[r2SCAN+rVV10] one Zr atom on a free-standing h-BN sheet, one layer thick, with a 21.8° grain boundary built from 5-7 dislocation cores with N-N bonds, at its adsorption site for approach from above (remark: this method missed its lab check): height above the sheet's mid-plane = 2.17 Å